Computed values

PbMgS₂ (space group No. 156) was studied in GGA-PBEsol, where its electron effective mass m* equals 0.47 mₑ.
hexagonal tungsten carbide (space group No. 187) (under uniaxial strain of -1.5% in the [112̄0] direction) was studied in PET-OMat-S (machine-learned potential), where its strain energy equals 4.775 meV atom⁻¹ and its tension-positive uniaxial stress equals -9.717 GPa.